Calculated properties

Task: estimate the PBEsol result for CsCl-type ZrRu ((001)-plane biaxial strain: -3%).
Answer: density of states within about 0.2 eV of the Fermi level 0.348 states/eV per atom, Drude plasma energy (mean over directions) 5.367 eV, Drude plasma energy (in the basal plane) 5.441 eV, Drude plasma energy (along c) 5.218 eV, resistivity times mean free path, ρλ (mean over directions) 12.88 10⁻¹⁶ Ω m² and resistivity times mean free path, ρλ (in the basal plane) 13.57 10⁻¹⁶ Ω m²

Q: What does PBEsol give for beta-lithium aluminide (space group Fd-3m) (at a pressure of 20 GPa) (remark: doubtful)?
A: The density of states within about 0.2 eV of the Fermi level is 0.158 states/eV per atom.

Task: estimate the PBEsol result for hcp cadmium (+1.5% biaxial strain in (10-10), no Poisson relaxation) (remark: doubtful).
Answer: density of states within about 0.2 eV of the Fermi level 0.243 states/eV per atom and energy relative to the unstrained cell 3.956 meV/atom

Task: estimate the PBE result for CuAl2-type Zr2Ni (keeping the Zr2Si lattice).
Answer: density of states within about 0.2 eV of the Fermi level 1.183 states/eV per atom

Q: What does PBEsol give for YAl2Si2 (space group P-3m1)?
A: The density of states within about 0.2 eV of the Fermi level is 0.327 states/eV per atom.

Task: estimate the PBEsol+SOC result for Ag (silver) ((001)-plane biaxial strain: +0.75%) (remark: doubtful).
Answer: density of states within about 0.2 eV of the Fermi level 0.269 states/eV per atom

Q: What does revPBE give for LaAuGe (space group P63mc) (remark: doubtful)?
A: The density of states within about 0.2 eV of the Fermi level is 0.258 states/eV per atom.

Q: What does PBEsol give for MoGeC2 (space group R3m) (on the lattice of MoSiC2)?
A: The density of states within about 0.2 eV of the Fermi level is 0.337 states/eV per atom, the mean Fermi velocity is 3.647 10⁵ m/s, the Drude plasma energy (mean over directions) is 3.405 eV, the Drude plasma energy (in the basal plane) is 3.825 eV, the Drude plasma energy (along c) is 2.350 eV and the resistivity times mean free path, ρλ (mean over directions) is 18.67 10⁻¹⁶ Ω m².